compound, space group, system, method, remark, conduction band minimum below the vacuum level [eV], experiment
monoclinic KScTi2O6, C2/c, "(001) facet, 11.7 Å film", WC, -, 2.27, -
tetragonal CaAlSi, I41md, "(100) facet, 4.2 Å film", DFT-PBEsol, -, 3.03, -
trigonal BiF3, -, "(0001) facet, 7.2 Å film", DFT-PBEsol, -, 3.72, -
orthorhombic InGaP2, Pmc21, "(110) facet, 10.3 Å film", DFT-r2SCAN, -, 3.73, -
trigonal Ba2MgF6, P-3m1, "(10-10) facet, 5.0 Å film", DFT-r2SCAN, -, 0.32, -
wurtzite InBi, -, "(11-20) facet, 7.1 Å film", DFT-PBEsol, -, 4.12, -
orthorhombic ZrSnSe4, Imm2, "freestanding sheet, 1 layer", vdW-DF-cx, doubtful, 4.71, -
rhombohedral Li2SrAg2P2, R-3m, "(10-11) facet, 7.4 Å film", DFT-HSE06, -, 2.76, -
TiS2, -, freestanding sheet, HSE12, -, 5.43, -
tetragonal CaFAt, P4/nmm, "freestanding sheet, 1 layer", HSEsol, -, 2.24, -
orthorhombic ZnO, Pbca, "(010) facet, 9.6 Å film", DFT-HSE06, -, 3.95, ZnO (P63mc): electron affinity = 4.2 eV (approximate)
tetragonal SrSiAs2, I-42d, "(110) facet, 10.1 Å film", PBEsol+D3(BJ), -, 2.98, -
MgHg4Se5, I-4m2, "(100) surface, 4.3 Å film", DFT-HSE06, -, 3.91, -
orthorhombic BaCrO4, Cmcm, "(001) facet, 4.0 Å film", TASK, -, 3.36, -
tetragonal AgPbSeF, P4/nmm, "(101) facet, 11.2 Å film", DFT-r2SCAN, -, 3.92, -
CuIrS2, C2/m, "(100) surface, 5.8 Å film", DFT-PBEsol, "doubtful: the cells may differ in a second way, such as a distortion that only some of them made, so their differences needn't come from the stated change", 3.93, -
La2SeF2Cl2, R-3m, "sheet, 1 layer", HSE06+D3, -, 3.56, -
monoclinic LiH2N, C2/c, "freestanding sheet, 2 layers", MVS, -, 0.92, -
rhombohedral K4ZnSb2, R-3m, "(10-10) facet, 5.1 Å film", DFT-HSE06, -, 1.54, -
W2Mo3S2Se8, -, freestanding sheet, r2SCAN+D3(BJ)-ATM, -, 3.93, -
rhombohedral Sb2STe2, R-3m, "freestanding sheet, 1 layer", HISS, -, 4.07, -
tetragonal Zr2N2O, I4/mmm, "(101) facet, 11.3 Å film", r2SCAN+D3(BJ)-ATM, -, 2.66, -
Al2O3, P63/mmc, "(10-10) surface, 10.5 Å film", DFT (LDA), -, 3.75, Al2O3 (phase not stated): electron affinity = 1.35 eV
Hf3S3Se2Te, -, freestanding sheet, SCAN+rVV10, -, 4.88, -